{"formula": "low-density a-SiO₂", "case": "one NH3 molecule, transition-state structure in the ring of 9 Si and 9 O forming one cell's limiting constriction, whose centre lies 2.26 Å from the nearest atom of the undistorted network, shortest contact 2.16 Å from guest H to host O", "xc": "r²SCAN+rVV10", "remark": "the glass is a bond-switching model; a lower path may be missing", "7th highest harmonic frequency of the guest (host atoms fixed) [cm^-1]": 390, "8th highest harmonic frequency of the guest (host atoms fixed) [cm^-1]": 360, "9th highest harmonic frequency of the guest (host atoms fixed) [cm^-1]": 310, "10th highest harmonic frequency of the guest (host atoms fixed) [cm^-1]": 230, "11th highest harmonic frequency of the guest (host atoms fixed) [cm^-1]": 190}